Calculated properties

| Crystal | Space group | System | Theory | Calculated band gap [eV] |
|---|---|---|---|---|
| LaTiBN | P4/nmm, tetragonal | keeping the LaRuBN lattice | r²SCAN | 0.0 |